Calculated properties

With DFT (PBEsol), we obtain for the perovskite polymorph of LaYO3 (orthorhombic Pnma, fully relaxed, pseudocubic setting with a ≤ b ≤ c) (remark: not checked against measurements) a mean octahedron–anion–octahedron bond angle of 138.9 ° and a largest departure of a unit-cell angle from 90° of 1.9 °.

With r²SCAN ΔSCF, we obtain for a substitutional Nb impurity (NbSi) in c-Si (charge +1, atom: Si with 3 Si at 2.42 Å and 1 Nb at 2.77 Å, 2.8 Å from the defect) (remark: such values missed their lab check; one k-point can split like atoms by about 0.3 eV; the frozen core may make Si's shifts 10 to 20% too large) a change in silicon 2p binding energy from its perfect-crystal value of 0.22 eV, a Si 2p BE shift due to initial-state effects, relative to the perfect lattice of 0.36 eV and a ΔE_B(Si 2p) due to final-state effects (vs. the pristine host) of -0.14 eV.

Calculations on the reaction Hf(MeCp)2Me(OMe) → C14H19HfO* + H* (by C-H scission; Hf(MeCp)2Me(OMe) = methoxo(methyl)bis(methylcyclopentadienyl)hafnium) at a full inhibitor layer of acetylacetone (enol) (bound by Hacac → C5H7O2* + ½ H2; 2.7 per nm²) on bare W(110) surface (1.48 nm² supercell, gas pressure 10 Pa) with transition-state theory on rev-vdW-DF2//r²SCAN+rVV10 (remark: not checked against measurements; an unconfirmed saddle; with estimated vibrations) yield an activation energy for reaction out of the adsorbed state from the Arrhenius equation at 250 °C of 1.58 eV, a lg(k/s⁻¹) for the reaction starting from the adsorbed state, 250 °C of -4.6, a log10 of the rate constant of the reverse reaction in s⁻¹ at 250 °C of 5.4 and a lg of the reactive collision probability at the surface at 250 °C of -17.8.

Calculations on an adlayer of CHC on Si-terminated C49-TiSi2(021) (axes a < c < b) (1.36 nm² cell) with optB88-vdW//rev-vdW-DF2 (remark: not checked against measurements) yield an average formation energy per adsorbate at a coverage of 0.7 nm⁻², relative to gas-phase CH4 and H2 of 2.60 eV and an average formation energy per adsorbate at a coverage of 3.7 nm⁻², relative to gas-phase CH4 and H2 of 2.62 eV.

With rev-vdW-DF2 on r²SCAN+rVV10 geometries, we obtain for the reaction Si-O + HCl → Si-Cl + H-O of one molecule with one Si-O bond in fluorosilicate glass (SiOF) with 7% F (modelled as Si36F8O68) (mean over 3 typical bonds) (remark: barely checked against measurements; the glass is a bond-switching model; probably about 0.2 eV too low, to judge by coupled cluster on molecules; at some sites the attacked bond doesn't fully break) an energy of the activated complex relative to the free gas and the bare glass of 1.59 eV and an activation energy relative to the molecule's lowest-energy state next to the bond of 1.51 eV.

With r²SCAN+rVV10, we obtain for the reaction Si-CH3 + H2O → Si-OH + CH4 of one molecule with one Si-CH3 bond in hydrogenated amorphous silicon carbide (a-SiC:H, 42 at.% H, Si40C44H60 cell) (at one 1.88 Å bond picked for a low transition state, with the attacked Si bonded to 2 C and 2 Si, and the leaving C to 3 H and 1 Si at angles of 108°, 109° and 114° to the bond, with the molecule beside it, before it reacts) (remark: the glass is a bond-switching model) a Si···C separation of the attacked centre and the leaving atom of 1.88 Å, a Si···O separation of the attacked centre and the guest molecule's O of 4.28 Å, an interatomic distance between the reacting molecule's O and the migrating H of 0.97 Å and an interatomic distance between the departing C and the migrating H of 4.29 Å.

With r²SCAN-D4//ωB97X-D3(BJ), we obtain for the gas-phase dissociative electron attachment e⁻ + AlMe2(CH2SiMe3) → AlMe(CH2SiMe3)⁻ + CH3 (remark: not checked against measurements) a thermodynamic energy threshold E_thr at 0 K of 2.40 eV.

With r²SCAN+rVV10, we obtain for the reaction Mo(NtBu)2(NMe2)2 → Mo(NtBu)(NMe2)2* + NtBu* (Mo(NtBu)2(NMe2)2 = bis(tert-butylimido)bis(dimethylamido)molybdenum) at a full inhibitor layer of aniline (bound by aniline → C6H6N* + ½ H2; 2.6 per nm²) on bare Mo(110) surface (slab cell with a surface area of 1.54 nm²) (remark: not checked against measurements; from a constrained structure, not a true saddle; its electronic state is in doubt) an E_TS relative to the separated reactants of 6.40 eV, an activation energy E_a referenced to the adsorbed state of 7.35 eV and a transition-state energy difference between the inhibited and uninhibited surfaces (inhibited − uninhibited, each at its best site) of 11.23 eV.

With r2SCAN meta-GGA, we obtain for polar orthorhombic (Pca21) HfO2 with Lu on 6.25% of the cation sites and compensating vacancies on 1.56% of the O sites ((001) film at 0% biaxial strain, one quasi-random Hf30Lu2O63 cell) (remark: not checked against measurements) a cell parameter a of 5.255 Å, a lattice parameter b of 5.041 Å and a c-axis length of 5.083 Å.

Calculations on the gas-phase dissociative ionization e⁻ + V(vinyl)Cl3 → V(vinyl)Cl2⁺ + Cl + 2 e⁻ with PBE0-D3(BJ)//ωB97X-D3(BJ) (remark: not checked against measurements; a ground state's spin is unsure) yield a thermodynamic energy threshold E_thr at 0 K of 11.48 eV.

Calculations on Ge on Si's site next to interstitial O in α-quartz SiO2 (P3221) (charge +2, spin 1, about C1 symmetry) with r²SCAN on HSE06 geometries yield a total spin-up minus spin-down population of the Ge atoms of 0.00 electrons, a total spin-up minus spin-down population of the O atoms of 1.98 electrons and a total spin-up minus spin-down population of the Si atoms of 0.02 electrons.

Calculations on the reactant complex of the gas-phase reaction Al(CH3CH(CH3)O)(CH3)2 + HOSiH2OSiH2OH → Al(OSiH2OSiH2OH)(CH3)2 + CH3CH(CH3)OH (singlet; path: proton relay through the neighboring OH; second reactant: a molecular model of a pair of neighbouring silanols; surface modeled: silica) with PW6B95-D3(BJ)//ωB97X-D3(BJ) (remark: not checked against measurements) yield an enthalpy change from the free reactants at 298 K of -112.0 kJ mol⁻¹.

Calculations on the N–Al complex (NO–AlZn) in wurtzite ZnO (P63mc, no. 186) (defect charge of 0) with r2SCAN meta-GGA yield a q_Bader(O) averaged over 3 atoms 2.3 Å from the defect center of -1.43 e, a Q_Zn (Bader, single atom at r = 2.4 Å from the defect centre) of 1.21 e, a q_Bader(Zn) averaged over 2 atoms 2.5 Å from the defect center of 1.21 e, a Q_Zn (Bader, single atom at r = 3.0 Å from the defect centre) of 1.28 e, a Q_O (Bader, single atom at r = 3.1 Å from the defect centre) of -1.28 e and a q_Bader(Zn) averaged over 4 atoms 3.3 Å from the defect center of 1.27 e.

Calculations on GaN, layered hexagonal, buckling suppressed by constraint, La dopant on 4.17% of cation sites (zero external stress, random alloy modelled by one Ga46La2N48 SQS) with r²SCAN+rVV10 (remark: not checked against measurements) yield a total energy relative to the wurtzite structure of 469.0 meV per formula unit.

Calculations on N on the Al site (NAl) in wurtzite AlN (total magnetization (μB): 1 for q = -1, 2 for q = -2) with r²SCAN + one-dimensional multiphonon theory with HSE06 coupling (remark: the carrier changes its orbital on the way; one vibration describes it poorly; such values missed their lab check badly, and real capture can be far faster) yield an electron capture cross section by direct multiphonon emission at 300 K for the defect in charge state -1 of 2e-19 cm².

With r²SCAN+rVV10, we obtain for a vacuum-separated Hf0.5Zr0.5O2 (001) slab containing 6 cation planes and constructed from the tetragonal structure (space group P42/nmc) (indexed on a 3.6 × 3.6 × 5.2 Å cell, Hf and Zr in alternate planes, with 1 × (3 O replaced by 2 N) on each face per 26 Å² cell) (remark: not checked against measurements; the film left that phase as it relaxed, and what it became depends on the search) a surface excess stress per side of the slab, parallel to the 5.06 Å cell axis (negative if compressive) of -1.19 N/m, an excess in-plane normal force per unit width per face perpendicular to the 5.06 Å cell edge (positive in tension) of -1.07 N/m and an absolute off-diagonal in-plane component of the excess stress tensor per face, with one axis along the 5.06 Å cell edge of 4.60 N/m.

Calculations on CH3CHC adsorbed on the N termination of epsilon-TaN(10-11) with r²SCAN+rVV10//rev-vdW-DF2 (remark: the same calculation in rev-vdW-DF2 missed its lab check) yield a formation energy w.r.t. CH4(g) + H2(g) of 2.09 eV.

Calculations on gaseous Ga2(C2H6NO)2(Me)4 (C2H6NO has SMILES CN(C)[O-]) (from the crystal with space group P21/c, 2 formula units per primitive cell) with rev-vdW-DF2 yield a dipole moment μ of 0.00 D, a harmonic frequency of the softest vibrational mode of 21 1/cm, a Ga-O bond length (avg.) of 1.916 Å, a Ga-C bond length (avg.) of 1.977 Å and a Ga-N bond length (avg.) of 2.111 Å.

With r2SCAN meta-GGA, we obtain for interstitial F solute at the symmetric tilt grain boundary of θ-CuAl2 with boundary plane (101) and tilt axis [010] (preferred segregation site, areal solute density 1/0.92 nm⁻²) (remark: a lower structure of the clean boundary exists) a closest F-Al separation at the solute atom of 1.80 Å and a Voronoi volume of the F solute of 14.5 Å³.

With ωB97M-V//ωB97X-D3(BJ), we obtain for the gas-phase dissociative electron attachment e⁻ + RuCp(dmpd) → Ru(dmpd) + Cp⁻ (dmpd: 2,4-dimethylpentadienyl) (remark: not checked against measurements) a thermodynamic energy threshold E_thr at 0 K of 3.56 eV.

With rev-vdW-DF2//r²SCAN+rVV10, we obtain for Si(OEt)4 adsorbed on amorphous Al2O3 with 7.2 F per nm² (0.45 intact molecules per nm²) (remark: not checked against measurements; one small patch, and a learned potential made the glass; the surface is metastable, as it has a lower form) an adsorption energy E_ads (negative = exothermic) of -1.97 eV.

With B2GP-PLYP-D3(BJ)//ωB97X-D3(BJ), we obtain for the reaction CHF3(g) + e⁻ → CHF2(g) + F⁻(g) (remark: not checked against measurements) a thermodynamic energy threshold E_thr at 0 K of 1.96 eV.

With HSE06 hybrid DFT, we obtain for interstitial N in BN (F-43m) (charge +1, spin 1, about D2d symmetry, nucleus: N with 4 B at 1.52 to 1.58 Å, 2.25 Å from the atom with the most spin, mean of 8 alike) a ¹⁴N isotropic hyperfine coupling constant of 4.47 MHz, a ¹⁴N anisotropic hyperfine constant b (A∥ = a + 2b) of 1.35 MHz, a ∫(ρ↑ − ρ↓) dV over the atom's Voronoi cell of 0.038 electrons, a s-orbital spin population in the atom's PAW sphere of 0.003 electrons and a p-orbital spin population in the atom's PAW sphere of 0.028 electrons.

With PBEsol on HSE06 geometries, we obtain for the model's 21 Al atoms bonded to five O in the amorphous Al2O3 in a stack of amorphous Al2O3 on ZnO(11-20) (remark: atoms' shifts narrowly missed their lab check; one small model of the interface; the frozen core made Al's shifts 12% off in test molecules) an avg. initial-state Al 2p CLS vs. mean BE in the a-Al2O3 interior of 0.02 eV, a minimum initial-state Al 2p core-level shift relative to the mean line inside the amorphous Al2O3 of -0.58 eV and a highest initial-state Al 2p binding energy shift with respect to the average inside the a-Al2O3 of 0.70 eV.